Computed values

r2SCAN+rVV10 predicts that a shorted capacitor of polar (Pca21) Hf0.5Zr0.5O2 (001) between Ta-ended TaC(111) electrodes (8 cation planes thick, ordered alloy, rock-salt TaC strained to fit the film, abrupt single-domain model, polarization counted from cubic fluorite, polarized from bottom to top, with one O moved from the film's outermost layer into the electrode at the bottom interface, one per 79 Å², neutral cell) (remark: not checked against measurements) has a shortest O–C separation of the relocated O after relaxation of 1.40 Å.